Computed values

When LuHAt$_2$ (P6$_3$/mmc) (pressure: 4 GPa) is calculated with HSE06+D3, the volumetric strain is -12.33 %. When smithsonite (ZnCO$_3$) (R$\bar{3}$c) (pressure: 3 GPa) is calculated with r2SCAN, the volumetric strain is -2.161 %. When XeF$_2$ (I4/mmm) (pressure: 2 GPa) is calculated with HSE06+D3, the volumetric strain is -14.20 %. We ran r2SCAN on ScGaAlN$_3$ (I4mm) (pressure: 5 GPa) and found that its volumetric strain is -2.076 %.